{"compound": "Al2O3 on GaN(0001)", "system": "Ga vacancy (charge +3; 4.2 Å into the GaN from the interface at the N face (000-1) of GaN; nearest its centre are N at 0.7 Å, N at 1.6 Å and N at 1.7 Å) in a stack", "method": "PBEsol on HSE06 geometries", "remark": "atoms' shifts narrowly missed their lab check; one small model of the interface; the glass has partly ordered; atoms move off their sites", "initial-state contribution to the defect-induced Ga 2p binding-energy shift ΔE_B of an individual atom 3.1 Å from the defect center (algebraically largest of 3 distinct shifts at that distance) [eV]": 1.25, "defect-induced initial-state Ga 2p binding-energy shift for one atom 3.2 Å from the defect center (3rd highest value among 3 site types at that distance) [eV]": 0.19, "defect-induced Ga 2p XPS binding energy shift in the initial-state approximation for an atom located 3.2 Å from the center of the defect, ranked 2nd of the 3 types there in descending order of value [eV]": 0.27, "initial-state contribution to the defect-induced Ga 2p binding-energy shift ΔE_B of an individual atom 3.2 Å from the defect center (algebraically largest of 3 distinct shifts at that distance) [eV]": 0.85, "initial-state shift in the 1s binding energy of one nitrogen atom caused by the defect centered 3.2 Å away [eV]": 1.00, "initial-state ΔBE(Ga 2p) due to the defect (avg. of 2 atoms, 3.3 Å from defect center) [eV]": 0.98}
{"compound": "pseudomorphic Al0.25Ga0.75N on GaN(0001)", "system": "interstitial H (charge -1; 4.8 Å into the Al0.25Ga0.75N from the interface at the Ga face (0001) of GaN; nearest its centre are H at 0.0 Å, Al at 1.8 Å and Ga at 1.8 Å) in a stack", "method": "PBEsol on HSE06 geometries", "remark": "atoms' shifts narrowly missed their lab check; one small model of the interface; the alloy is an ordered stand-in", "initial-state ΔBE(Ga 2p) due to the defect (avg. of 2 atoms, 3.7 Å from defect center) [eV]": -0.42, "initial-state shift in the 2p binding energy of one gallium atom caused by the defect centered 3.8 Å away [eV]": -0.43, "initial-state shift in the 2p binding energy of one aluminum atom caused by the defect centered 3.8 Å away [eV]": -0.42}